Simulation summary

Q: What does PBEsol on r²SCAN geometries give for Sb on Ta's site in amorphous Ta4N (mean over sites) (remark: not checked against measurements; a learned potential made the glass; other atoms move most in some hops; some hops differ from the host atom's; only 2 sites gave a value; sites were chosen for an easy hop of the host's atom)?
A: The activation energy of the vacancy hop relative to that of Ta itself (difference in barriers minus vacancy binding) is 0.15 eV.